With PET-OMat-S (machine-learned potential), we obtain for Al2NP (P-4m2) a lowest q = 0 optical phonon frequency ν$_{opt}$ (minus sign if imaginary) of 115.7 cm⁻¹.

Calculations on Mg2Rh3In (Cmmm) with HSE06 yield a lowest q = 0 optical phonon frequency ν$_{opt}$ (minus sign if imaginary) of 90.75 cm⁻¹.